{"formula": "interstitial H at the Σ5 (310)[001] symmetric tilt grain boundary in fluorite CoSi2", "case": "1.12 solutes per nm² of boundary", "xc": "r²SCAN", "remark": "not checked against measurements; a lower structure may exist", "most-stable-site segregation energy, bulk CoSi2 same-site reference, negative when bound [eV]": -0.84}